{"compound": "MgHg3S4", "space_group": "P-43m", "method": "r2SCAN+rVV10", "ρ [g/cc]": 6.32, "E_hull (compound itself excluded from the hull) [meV/atom]": 54, "cohesive energy Ec [eV per atom]": 2.58}
{"compound": "In₂Mg₄N", "space_group": "I4₁/amd", "system": "(1 1 4) slab", "method": "r2SCAN meta-GGA", "remark": "perhaps lowered by a distortion", "E_surf [J/m^2]": 0.9}
{"compound": "Pd₄DyP₂", "space_group": "P4₂/mnm", "method": "r2SCAN meta-GGA", "remark": "4f moments left out", "net magnetic moment μ [Bohr magnetons per atom]": 0.0}
{"compound": "MnGa₃N₂₀O₅₆", "space_group": "P1", "system": "(1 0 0) slab", "method": "r2SCAN+rVV10", "remark": "perhaps lowered by a distortion", "E_surf [J/m^2]": 0.2}